Calculated properties

BrCl2I3In2Mg2 (Fmmm)
functional: r2SCAN
remark: doubtful: the cell and its end members may not have kept one structure
alloy formation enthalpy from the P4/mmm parent compounds MgInBr2Cl and MgInI2Cl: 6.499 meV atom⁻¹